compound; space group; functional; energy above the convex hull [meV/atom]; cohesive energy (E_coh) [eV atom⁻¹]; ρ [g cm⁻³]
Cs2 Ge1 S1 Se2; C2/m; r2SCAN+rVV10; 1; 3.45; 4.06